DFT results

Formula; Space group; Case; Theory; Remark; Result
an isolated pair of neutral Ge and Ir atoms; -; lowest electronic state found, relative to the separate atoms; scalar-relativistic ωB97M-V; not checked against measurements; "E_int at R = 0.8 Å 494.8 eV; E_int at R = 0.9 Å 301.5 eV"
beta-Ga2O3; -; Sb-on-Ga substitution, oct. Ga site, uncharged, defect conc. 1E20/cm³; r2SCAN + T-matrix and Boltzmann transport; this method missed its lab check; "mean phonon scattering rate at 1.5 THz due solely to defect-induced IFC changes 39 ns⁻¹; mean phonon scattering rate at 2 THz due solely to defect-induced IFC changes 72 ns⁻¹; mean phonon scattering rate at 3 THz due solely to defect-induced IFC changes 59 ns⁻¹; mean phonon scattering rate at 4 THz due solely to defect-induced IFC changes 78 ns⁻¹; mean phonon scattering rate at 6 THz due solely to defect-induced IFC changes 64 ns⁻¹"
Fe-for-Mo substitution in a freestanding 2H-phase MoS2 monolayer; -; -; dielectric-dependent range-separated hybrid r2SCAN; such values missed their lab check; "(+1/0) CTL above the VBM 0.85 eV; (+1/0) CTL below the CBM 1.90 eV; (+1/0) charge transition level relative to the vacuum level -5.81 eV; (0/-1) CTL above the VBM 1.67 eV; (0/-1) CTL below the CBM 1.08 eV; (0/-1) charge transition level relative to the vacuum level -4.99 eV"
surface decomposition of SiClOCH(CH3)2* to SiOCH(CH3)2* + Cl* on the Si termination of TiSi2(111) in the C54 phase; -; -; rev-vdW-DF2; this method missed its lab check; ETS − EIS, with the adsorbed reactant as initial state 0.56 eV
C–Bi pair (neutral atoms, isolated); -; lowest electronic state found, relative to the separated-atom limit; scalar-relativistic CCSD(T); "not checked against measurements; lacks spin-orbit coupling, which matters here"; "E_int at R = 1.4 Å 7.816 eV; E_int at R = 1.5 Å 3.139 eV; E_int at R = 1.6 Å 0.239 eV; E_int at R = 1.8 Å -2.343 eV; E_int at R = 2 Å -2.725 eV"
a-In-Zn-O (In:Zn = 1:1) containing an H_i defect; -; 162-atom cell, configuration 7; HSE06 (relaxed in HSE06); "a learned potential made the glass; the activation energy is too high, to judge by measurements"; long-range diffusion barrier relative to the most stable site, q = +1 1.18 eV
tungsten silicide (WSi2); I4/mmm, No. 139; vacancy-mediated migration of Ag, on the W sublattice, in a pair with one W vacancy; optB86b-vdW on r2SCAN geometries; "not checked against measurements; may not be converged with the cell's size"; solute–vacancy binding enthalpy at 0 K (positive when the pair is bound) 0.37 eV
InGaZnO4 (amorphous, quench rate = 3 K/ps); -; "Ga atom (bonded to 5 O; 3.98 Å from the defect) at interstitial H (charge -1; as H on metal; nearest metals Zn at 1.8 Å, In at 1.9 Å, Zn at 2.5 Å, In at 3.4 Å and Zn at 3.5 Å)"; r²SCAN; "such values missed their lab check; a learned potential made the glass; usually not the lowest form at this charge; includes a lasting rearrangement of the glass"; "⁷¹Ga quadrupolar coupling constant C_Q 13.1 MHz; ηQ 0.55"
first transition state in the aqueous oxidation of the Si-Si bond of SiH2(OH)-SiH(SiH3)2 (a cluster model of silicon) by H2O2; -; "3 further explicit waters, etchant at 1 mol/L, multistep oxidation; at this point: Si-O forms and H transfer"; ωB97M-V/SMD//B3LYP-D4; -; "WBI(Si–Si_leaving) 0.90; IAO-derived charge of the silicon center 0.91 e; intrinsic atomic orbital (IAO) charge of the departing silicon -0.05 e; Wiberg bond index of the forming Si–O bond 0.34"
the reaction RhF6(g) + 3/2 CH3OH(g) → Rh(s) + 3/2 CO(g) + 6 HF(g); -; -; ωB97M(2) with measured sublimation enthalpies; the same calculation in ωB97M-V missed its lab check; ΔH_rxn(298 K) -8.27 eV
C2H4(ads) → 2 CH2(ads) on Ti5Si3(0001) with Si/Ti termination; -; -; RPBE//rev-vdW-DF2; "not checked against measurements; its magnetic state may differ from rev-vdW-DF2's; the program warned about an electronic state"; ΔEr (each adsorbed species calculated separately) -0.17 eV
NiAs-type BiPt; -; J ∥ [-12-10] on (10-11), single crystal, Fuchs-Sondheimer-type diffuse surfaces with p = 0; r2SCAN + a Boltzmann size-effect model; "not checked against measurements; its bulk resistivity comes from a calculation that missed its lab check"; "thin-film resistivity at 295 K and 5 nm thickness 20.1 μΩ cm; thin-film resistivity at 295 K and 10 nm thickness 15.1 μΩ cm; thin-film resistivity at 295 K and 20 nm thickness 12.6 μΩ cm"